DFT results

Task: estimate the vdW-DF3-opt1 result for monoclinic Mg₂Ge₂P₃As [C2] (remark: doubtful).
Answer: electron effective mass 0.40 m_0

Task: estimate the DFT-r2SCAN result for rhombohedral Cd₃MgSSe₃ [R3m].
Answer: electron effective mass 0.14 m_0

Task: estimate the vdW-DF3-opt1 result for trigonal SnSrP₂O₈ [P3̄].
Answer: electron effective mass 0.61 m_0

Q: What does vdW-DF3-opt2 give for rhombohedral Sr₂KO₆I [R3̄]?
A: The electron effective mass is 0.57 m_0.

Task: estimate the OFR2 result for monoclinic ZrGe₂O₆ [Cm] (remark: doubtful).
Answer: electron effective mass 0.85 m_0

Q: What does DFT-r2SCAN give for Cs4ZnAs2 [R-3m]?
A: The electron effective mass is 0.29 m_0.

Task: estimate the DFT-PBEsol result for rhombohedral AlHgPSe [R3m].
Answer: electron effective mass 0.06 m_0

Task: estimate the DFT-r2SCAN result for monoclinic In₃BP₃As [Cm].
Answer: electron effective mass 0.13 m_0

Q: What does BEEF-vdW give for triclinic Hf₂Se₄I₃Br [P1]?
A: The electron effective mass is 1.01 m_0.

Q: What does mTASK give for tetragonal Ag₂HgSiS₄ [I4̄2m]?
A: The electron effective mass is 0.27 m_0.

Q: What does DFT-r2SCAN give for rhombohedral Al₄MgAs₄Se [R3m]?
A: The electron effective mass is 0.34 m_0.

Q: What does DFT-r2SCAN give for rhombohedral MgBaTe₂ [R3̄m]?
A: The electron effective mass is 0.40 m_0.

Q: What does vdW-DF2 give for orthorhombic Zn₂Sr₃O₅ [Immm]?
A: The electron effective mass is 0.31 m_0.

Task: estimate the DFT-HSE06 result for CdInGaSnAs4 [I-4].
Answer: electron effective mass 0.03 m_0

Q: What does DFT-r2SCAN give for rhombohedral Sr₂RbO₆At [R3̄]?
A: The electron effective mass is 0.73 m_0.

Q: What does rVV10 give for rhombohedral SnTiHfS₆ [R3] (remark: doubtful: the gap is so narrow that the bands may be inverted)?
A: The electron effective mass is 0.86 m_0.